First-principles data

Formula & Symmetry & Method & Enthalpy of formation [eV/atom] \\
\hline
RuBi$_4$ & P4/nbm, tetragonal & r2SCAN+rVV10 & 0.08 \\
Na$_3$OsN$_2$ & P2$_1$/c, monoclinic & r2SCAN & -0.16 \\
TiCoOsAl & F$\bar{4}$3m, cubic & r2SCAN & -0.65 \\
BaLu$_2$CuO$_5$ (Lu211) & Pnma, orthorhombic & r2SCAN & -2.97 \\
CeTeCl & Pnma, orthorhombic & r2SCAN+rVV10 & -2.23 \\
NiFe(BO$_3$)$_2$ & R$\bar{3}$, rhombohedral & r2SCAN+U & -1.97 \\
C$_8$H$_{24}$N$_6$NiO$_4$ & P$\bar{1}$, triclinic & r2SCAN+rVV10 & -0.26 \\
K$_2$CeMnO$_4$ & P2/m, monoclinic & r2SCAN+U & -2.46 \\
C$_{14}$H$_{18}$O$_4$ & P2$_1$, monoclinic & r2SCAN+rVV10 & -0.24 \\
CaAu$_4$As$_2$ & R$\bar{3}$m, rhombohedral & r2SCAN & -0.31 \\
PrRuSi & P4/nmm, tetragonal & r2SCAN & -0.82 \\
Sc$_2$Ni$_9$In & R$\bar{3}$m, rhombohedral & r2SCAN & -0.27 \\